At the HSE06 ΔSCF on r2SCAN+rVV10 geometries level, an N atom (in H3N2; bonded to H and N, and to 2 Zn of the surface) of the adsorbed product of the step OH* + N2H4 → NHNH2* + H2O on hydroxyl-covered wurtzite-type ZnO(0001) bearing 5.6 bridge-bonded OH groups per square nanometer (coverage 0.92 per nm²) (remark: not checked against measurements; the slab has an unscreened polarization field; the product may have lower forms) shows a ΔBE(N 1s) vs. N bonded to 2 H and N in N2H4(g) of -3.87 eV.